First-principles data

At the transition-state theory on rev-vdW-DF2//r2SCAN+rVV10 (no better than guessing on published processes) level, the initial uptake of MoCl5 with no inhibitor on bare Mo(110) versus α-cristobalite SiO2(101) with 4.9 single silanols per nm² (p$_{precursor}$ = 10 Pa) (remark: this method missed its lab check on sticking probabilities; first steps on ideal surfaces, not a film's selectivity; this approach missed its lab check on selectivity; uptake on Mo(110) may be too high; uptake on hydroxylated cristobalite may be too low) shows a log10 of the uptake rate on Mo(110) over that on hydroxylated cristobalite at 250 °C of 3.7, a log10 of the uptake rate on Mo(110) over that on hydroxylated cristobalite at 400 °C of 4.2 and a log10 of the uptake rate on Mo(110) over that on hydroxylated cristobalite at 550 °C of 4.5.